First-principles data

[DFT (r2SCAN)] RbSbClF3 (space group #2): 3p-projected electron count per Cl site in the occupied bands = 5.6, band center ε_3p − E_VBM of occupied Cl states = -1.12 eV, 2p-projected electron count per F site in the occupied bands = 5.6, band center ε_2p − E_VBM of occupied F states = -3.72 eV
[DFT (r2SCAN)] dysprosium platinum fluoride (DyPtF7) (space group #14): 5d-projected electron count per Dy site in the occupied bands = 0.9, band center ε_5d − E_VBM of occupied Dy states = -4.02 eV, 5d-projected electron count per Pt site in the occupied bands = 7.3, band center ε_5d − E_VBM of occupied Pt states = -3.22 eV, 2p-projected electron count per F site in the occupied bands = 5.5, band center ε_2p − E_VBM of occupied F states = -3.36 eV
[DFT (r2SCAN)] ytterbium iron germanide (YbFeGe) (space group #12): 5d-projected electron count per Yb site in the occupied bands = 1.9, occupied Yb 5d band centre relative to EF = -3.02 eV, 4f-projected electron count per Yb site in the occupied bands = 13.7, occupied Yb 4f band centre relative to EF = -0.38 eV, 3d-projected electron count per Fe site in the occupied bands = 6.7, occupied Fe 3d band centre relative to EF = -2.78 eV
[DFT (r2SCAN)] SrLaPd2Ge4 (space group Amm2): 4s-projected electron count per Ge site in the occupied bands = 1.5, occupied Ge 4s band centre relative to EF = -8.60 eV, 4p-projected electron count per Ge site in the occupied bands = 2.9, occupied Ge 4p band centre relative to EF = -2.89 eV
[DFT (r2SCAN)] vanadium iridium silicide (V2IrSi2) (space group #127): 3d-projected electron count per V site in the occupied bands = 4.0, occupied V 3d band centre relative to EF = -2.00 eV, 5d-projected electron count per Ir site in the occupied bands = 8.1, occupied Ir 5d band centre relative to EF = -3.83 eV, 3p-projected electron count per Si site in the occupied bands = 3.0, occupied Si 3p band centre relative to EF = -4.57 eV
[r2SCAN+rVV10] sodium cerium palladium selenide (NaCePdSe3) (space group #11): 5d-projected electron count per Ce site in the occupied bands = 2.2, 4f-projected electron count per Ce site in the occupied bands = 1.0, occupied Ce 4f band centre relative to EF = -1.07 eV, 4d-projected electron count per Pd site in the occupied bands = 9.1, occupied Pd 4d band centre relative to EF = -2.73 eV, 4p-projected electron count per Se site in the occupied bands = 4.5
[DFT (r2SCAN)] Ba-Mg-Ir compound BaMg2Ir2 (space group #139): 5p-projected electron count per Ba site in the occupied bands = 6.0, occupied Ba 5p band centre relative to EF = -12.83 eV, 5d-projected electron count per Ir site in the occupied bands = 8.6, occupied Ir 5d band centre relative to EF = -1.87 eV
[r2SCAN+rVV10] YZnInSe3 (space group Pnma): 4d-projected electron count per Y site in the occupied bands = 1.9, 3d-projected electron count per Zn site in the occupied bands = 10, band center ε_3d − E_VBM of occupied Zn states = -7.24 eV, 5s-projected electron count per In site in the occupied bands = 1.9, band center ε_5s − E_VBM of occupied In states = -3.06 eV, 5p-projected electron count per In site in the occupied bands = 0.9
[DFT (r2SCAN)] Zr6Co2Zn (space group Immm): 4d-projected electron count per Zr site in the occupied bands = 3.1, occupied Zr 4d band centre relative to EF = -1.81 eV, 3d-projected electron count per Co site in the occupied bands = 7.9, occupied Co 3d band centre relative to EF = -2.15 eV, 3d-projected electron count per Zn site in the occupied bands = 9.9, occupied Zn 3d band centre relative to EF = -7.16 eV
[DFT (r2SCAN)] rubidium potassium silver oxide (RbK2AgO2) (space group #58): 2p-projected electron count per O site in the occupied bands = 5.3, band center ε_2p − E_VBM of occupied O states = -1.11 eV
[r2SCAN+rVV10] C14H8N2O2 (space group #14): 2p-projected electron count per N site in the occupied bands = 3.6, band center ε_2p − E_VBM of occupied N states = -3.80 eV
[r2SCAN+U] yttrium plutonium oxide (YPu4O10) (space group #87): 4d-projected electron count per Y site in the occupied bands = 1.1, occupied Y 4d band centre relative to EF = -3.56 eV, 6d-projected electron count per Pu site in the occupied bands = 1.3, occupied Pu 6d band centre relative to EF = -4.05 eV, 5f-projected electron count per Pu site in the occupied bands = 4.7, occupied Pu 5f band centre relative to EF = -1.78 eV
[DFT (r2SCAN)] lanthanum tantalum oxide (La5Ta2O12) (space group #12): 2p-projected electron count per O site in the occupied bands = 4.8, band center ε_2p − E_VBM of occupied O states = -4.66 eV
[DFT (r2SCAN)] ZnPdP2O7 (space group #74): 3d-projected electron count per Zn site in the occupied bands = 9.9, band center ε_3d − E_VBM of occupied Zn states = -6.24 eV, 4d-projected electron count per Pd site in the occupied bands = 8.6, band center ε_4d − E_VBM of occupied Pd states = -3.02 eV, 3p-projected electron count per P site in the occupied bands = 1.0, band center ε_3p − E_VBM of occupied P states = -7.55 eV
[DFT (r2SCAN)] Ca-La-Mg-Ir compound CaLa2MgIr (space group #123): 5d-projected electron count per La site in the occupied bands = 2.4, occupied La 5d band centre relative to EF = -1.90 eV, 4f-projected electron count per La site in the occupied bands = 0.2, occupied La 4f band centre relative to EF = -1.97 eV, 5d-projected electron count per Ir site in the occupied bands = 8.1, occupied Ir 5d band centre relative to EF = -2.98 eV
[DFT (r2SCAN)] lanthanum palladium gallium germanide (La2Pd3Ga4Ge) (space group #115): 4p-projected electron count per Ge site in the occupied bands = 2.7, occupied Ge 4p band centre relative to EF = -3.59 eV
[DFT (r2SCAN)] ordered LaHf0.5Zr0.5Pt (space group #72): 5d-projected electron count per La site in the occupied bands = 2.3, occupied La 5d band centre relative to EF = -1.54 eV, 4f-projected electron count per La site in the occupied bands = 0.1, occupied La 4f band centre relative to EF = -1.68 eV, 5d-projected electron count per Hf site in the occupied bands = 2.9, occupied Hf 5d band centre relative to EF = -2.49 eV
[DFT (r2SCAN)] Ba2Pd3Ga4Sn (space group P-4m2): 5p-projected electron count per Ba site in the occupied bands = 5.9, occupied Ba 5p band centre relative to EF = -13.43 eV, 4d-projected electron count per Pd site in the occupied bands = 9.4, occupied Pd 4d band centre relative to EF = -3.09 eV, 4s-projected electron count per Ga site in the occupied bands = 1.4, occupied Ga 4s band centre relative to EF = -6.11 eV
[r2SCAN+U] Bi2NiGeO6 (space group R3): 4s-projected electron count per Ge site in the occupied bands = 0.6, band center ε_4s − E_VBM of occupied Ge states = -7.81 eV, 4p-projected electron count per Ge site in the occupied bands = 0.9, band center ε_4p − E_VBM of occupied Ge states = -4.95 eV, 2p-projected electron count per O site in the occupied bands = 5.0, band center ε_2p − E_VBM of occupied O states = -2.81 eV
[r2SCAN+rVV10] PbTeS3 (space group #62): 3p-projected electron count per S site in the occupied bands = 4.6, band center ε_3p − E_VBM of occupied S states = -2.54 eV
[r2SCAN+U] TlHg2UCl6 (space group Fm-3m): 5f-projected electron count per U site in the occupied bands = 2.6, band center ε_5f − E_VBM of occupied U states = -1.92 eV, 3p-projected electron count per Cl site in the occupied bands = 5.2, band center ε_3p − E_VBM of occupied Cl states = -2.58 eV
[r2SCAN+rVV10] C11H14Cl3NO6 (space group #4): 2p-projected electron count per C site in the occupied bands = 2.5, band center ε_2p − E_VBM of occupied C states = -5.15 eV, 1s-projected electron count per H site in the occupied bands = 0.7, band center ε_1s − E_VBM of occupied H states = -4.80 eV, 2p-projected electron count per O site in the occupied bands = 4.5, band center ε_2p − E_VBM of occupied O states = -3.49 eV
[DFT (r2SCAN)] Hf-Fe-Ru compound Hf4Fe3Ru (space group #123): 5d-projected electron count per Hf site in the occupied bands = 3.1, occupied Hf 5d band centre relative to EF = -2.40 eV, 3d-projected electron count per Fe site in the occupied bands = 6.9, occupied Fe 3d band centre relative to EF = -1.52 eV, 4d-projected electron count per Ru site in the occupied bands = 7.4, occupied Ru 4d band centre relative to EF = -2.68 eV
[DFT (r2SCAN)] yttrium titanium tin oxide (Y2TiSnO7) (space group #74): 4d-projected electron count per Y site in the occupied bands = 1.1, band center ε_4d − E_VBM of occupied Y states = -2.75 eV, 3d-projected electron count per Ti site in the occupied bands = 1.9, band center ε_3d − E_VBM of occupied Ti states = -3.05 eV, 5s-projected electron count per Sn site in the occupied bands = 0.6, band center ε_5s − E_VBM of occupied Sn states = -6.23 eV